- gaseous Cu(O2CH)2⁻, singlet, rearranged, anion of: bis(formato)copper: ωB97X-D3(BJ) minimum interatomic separation between Cu and O 1.881 Å
- gaseous Cu(acac)(NH3)⁻, doublet, in loosely held pieces, anion of: (acetylacetonato)(ammine)copper: ωB97X-D3(BJ) (remark: the ion is at best metastable) minimum interatomic separation between Cu and O 2.116 Å, distance between the copper and nitrogen atoms 3.367 Å
- gaseous Cu(acac)(thf), acac: acetylacetonato, thf: tetrahydrofuran: PBE0-D3(BJ) r_min(Cu–O), centre to ligand 1.866 Å, longest Cu-O bond length, centre to ligand 2.091 Å, IAO partial charge of the central Cu atom 0.67 e, net Bader charge on the Cu center 0.69 e
- gaseous Cu(hfac)2(NCMe), NCMe: acetonitrile, hfac: hexafluoroacetylacetonato: PBE0-D3(BJ) r_min(Cu–O), centre to ligand 1.926 Å, longest Cu-O bond length, centre to ligand 1.933 Å, r(Cu-N) between the central atom and the ligand 2.418 Å, IAO partial charge of the central Cu atom 1.32 e, net Bader charge on the Cu center 1.31 e
- gaseous Cu(hfac)(vtms)⁻, doublet, anion of: (hexafluoroacetylacetonato)(vinyltrimethylsilane)copper: ωB97X-D3(BJ) shortest Cu–O bond length (central atom to ligand) 1.915 Å, longest centre–ligand distance r_max(Cu–O) 1.921 Å, Cu–C interatomic distance (central atom to ligand) 1.990 Å, bond angle ∠(O–Cu–O) 103 °, smallest O-Cu-vtms angle 128 degrees, largest O-Cu-vtms angle 129 degrees
- gaseous Cu(acac)(SMe2), name: (acetylacetonato)(dimethyl sulfide)copper: ωB97X-D3(BJ) shortest Cu–O bond length (central atom to ligand) 1.973 Å, longest centre–ligand distance r_max(Cu–O) 1.978 Å, distance between the copper and sulfur atoms 2.170 Å, bond angle ∠(O–Cu–O) 97 °, min ∠O-Cu-S 131 °, maximum O–Cu–S valence angle 132 °